Calculated properties

ordered Hf0.25Ti0.25Zr0.5O2 [I-42m, #121], under biaxial strain of +2.25% in the (001) plane, other dimensions fixed; DFT (PBEsol); low-frequency dielectric constant: 46.0
gallium oxide [P3_121, #152]; DFT (PBEsol); low-frequency dielectric constant: 10.7; vs experiment: Ga2O3 (β, C2/m): static permittivity 10.2 (297 K, at 5 to 500 kHz)